Simulation summary

formula & symmetry & method & largest persistent d-electron local moment in the paramagnet [μB] & instantaneous d-shell moment (maximum over sites) [μB] & mass enhancement factor \\
\hline
NiAs-type CoS & P6_3/mmc & PBEsol+DMFT & 0.274 & 1.414 & 1.578 \\